First-principles data

Q: What does r2SCAN+rVV10, against HSE06's band edges give for a Pd dopant on an Ag site in Ag2HgSiTe4 (I-42m, no. 121)?
A: The ionisation energy of the defect's deepest level with respect to the closer band edge is 0.16 eV, the donor energy level below the bottom of the conduction band is 0.59 eV, the acceptor energy level EA measured from the top of the valence band is 0.51 eV, the classical capture barrier is 0.34 eV and the photon energy at the acceptor emission maximum is 0.40 eV.